compound & case & functional & remark & lowest-energy charge state with the Fermi level at the Si$_{0.25}$Ge$_{0.75}$ valence band edge [e] & equilibrium charge state with E$_{F}$ at the conduction band edge of Si$_{0.25}$Ge$_{0.75}$ [e] \\
\hline
interstitial H near the interface of SiO2 on relaxed Si0.25Ge0.75(001) & 8.6 Å into the Si0.25Ge0.75 from interface 1, bonded to 1 Ge + 1 Si at charge +1, bonded to 1 Si at charge -1 & HSE06 & one site in one model; shallow levels aren't counted & 1 & -1 \\